Computed values

Calculations on mercury on the aluminum site (HgAl) in Mg₄AlSn intermetallic (No. 123) (1 in 4) with vdW-DF-C09 (remark: doubtful: it includes the strain energy of another functional's geometry) yield a ΔE_sub of -1.3 eV.
With r2SCAN+SOC, we obtain for magnesium on the hafnium site (MgHf) (4-fold site) in hafnium silicide Hf₃Si₂ (No. 127) (1 in 24) (remark: doubtful: it includes the strain energy of another functional's geometry) a ΔE_sub of 1.2 eV.
With DFT-r2SCAN, we obtain for niobium on the ruthenium site (NbRu) in B2 TiRu (No. 221) (1 in 16) a ΔE_sub of 2.2 eV.
Calculations on fluorine on the oxygen site (FO) (1-fold site) in rubidium indium molybdate (No. 164) (1 in 24) with DFT (LDA) (remark: doubtful: it includes the strain energy of another functional's geometry) yield a ΔE_sub of 0.6 eV.
With DFT-r2SCAN, we obtain for sulfur on the selenium site (SSe) (3-fold site) in AgSe₃I (No. 53) (1 in 24) a ΔE_sub of 0.1 eV.
Calculations on zinc on the niobium site (ZnNb) in cation-ordered rock-salt lithium orthoniobate (1 in 4) with optPBE-vdW yield a ΔE_sub of 10.7 eV.
Calculations on Cd substituting for Te in α-TeO2 (P41212) (1 in 16) with optB86b-vdW (remark: doubtful: it includes the strain energy of another functional's geometry) yield a ΔE_sub of 2.1 eV.
With DFT-HSE06, we obtain for silicon on the germanium site (SiGe) (site 1 of 2) in germanium(IV) sulfide (No. 43) (1 in 12) (remark: doubtful: it includes the strain energy of another functional's geometry) a ΔE_sub of -1.0 eV.
Calculations on I substituting for S (site 2 of 2) in YAgS2 (P212121) (1 in 16) with DFT-PBEsol yield a ΔE_sub of 1.4 eV.
Calculations on oxygen on the carbon site (OC) in YRhBC (No. 129) (1 in 8) with DFT-PBEsol yield a ΔE_sub of -5.7 eV.
Calculations on sulfur on the oxygen site (SO) in strontium silver oxide SrAgO₂ (No. 123) (1 in 16) with TM (remark: doubtful: it includes the strain energy of another functional's geometry) yield a ΔE_sub of 2.1 eV.
With DFT-HSE06, we obtain for hydrogen on the oxygen site (H_{O}) (4-fold site) in wolframite-type indium vanadate (No. 13) (1 in 32) (remark: doubtful: the cells may differ in a second way, such as a distortion that only some of them made, so their differences needn't come from the stated change) a ΔE_sub of 2.0 eV.